Computed values

Calculations on Ga2Te2Se in Cm with revM06 (remark: doubtful: it includes the strain energy of another functional's geometry) yield an alloy formation enthalpy from the C2/m parent compounds Ga2Se3 and Ga2Te3 of 24.73 meV atom⁻¹.